At the r²SCAN+SOC level, neutral interstitial Ta (Ta_{i}) in Ti5TaC5 (space group P-1) (33-atom cell) shows a density of states N(E) averaged over approximately EF ± 0.4 eV of 0.306 states/eV per atom.